DFT results

SnGe2O6 in C2 by PBE (remark: doubtful) -> orientationally averaged effective hole mass (harmonic average) 5.035 m_e
Cu3AgSO in R3m, no. 160 by PBE+U (remark: doubtful: it relaxed to a cell whose proportions differ from the given one's by over 8%) -> orientationally averaged effective hole mass (harmonic average) 0.504 m_e, E_mix (ref. Ag4SO and Cu4SO, both P-43m) -11.13 meV atom⁻¹
ZrSSe in P3m1, no. 156, sheet, 5 layers by r2SCAN -> orientationally averaged effective hole mass (harmonic average) 0.246 m_e
Li2TaNbO6 in R3 by PBE -> orientationally averaged effective hole mass (harmonic average) 1.923 m_e, E_mix (ref. LiTaO3 and LiNbO3, both R3c) 2.263 meV atom⁻¹
SnZnSSe in R3m, no. 160 by MS2 -> orientationally averaged effective hole mass (harmonic average) 0.422 m_e
3R-MoS2, sheet, 2 layers by rSCAN -> orientationally averaged effective hole mass (harmonic average) 1.044 m_e
BN in Fmm2, no. 42, sheet, 1 layer by GLLB-SC -> orientationally averaged effective hole mass (harmonic average) 0.775 m_e
ScAl2GaO6 in R3, no. 146 by PBE (remark: doubtful) -> orientationally averaged effective hole mass (harmonic average) 1.064 m_e
Mg2TeSe in R-3m by PBEsol -> orientationally averaged effective hole mass (harmonic average) 0.298 m_e
Mg2ZnCd2O5 in Cm by PBEsol (remark: doubtful) -> orientationally averaged effective hole mass (harmonic average) 0.592 m_e
GaBP2 in P3m1, no. 156 by LDA (remark: doubtful: the gap is so narrow that the bands may be inverted) -> orientationally averaged effective hole mass (harmonic average) 0.317 m_e
YTaBr7Cl in P1 by LDA (remark: doubtful) -> orientationally averaged effective hole mass (harmonic average) 1.548 m_e